Computed values

- ordered HfS1.5Se0.5 (P2_1/m), 2D sheet, 2 layers: HSE06+D3 ionization energy 6.57 eV
- MgSb2F8 (C2/m), 2D sheet, 2 layers: HSE06+D3 ionization energy 7.57 eV